DFT results

Bi1 Li1 O6 Ti2 in Pmm2 was studied in revPBE, where its computed direct gap Eg,dir equals 3.135 eV.